W diffusion along the coincidence interface of Ru(0001) with Si-terminated 3C-SiC(111), matched at 4:3 surface cells, rotated by 30°, SiC strained by 1.4% and 1.4% by r²SCAN (remark: this method missed its lab check; an idealized interface) → migration barrier of the pair of substitutional W and a vacancy on Ru sites (along [2-1-10]) 2.42 eV, migration barrier of the pair of substitutional W and a vacancy on Ru sites (along [01-10]) 2.42 eV